{"formula": "InGaZnO4 in the amorphous state", "case": "O atom (bonded to 1 In and 3 Zn at 1.87 to 2.20 Å), no defects, quench #2", "xc": "LAK on r2SCAN geometries", "remark": "such values missed their lab check; a learned potential made the glass", "C_Q (e²qQ/h) of ¹⁷O [MHz]": -2.44}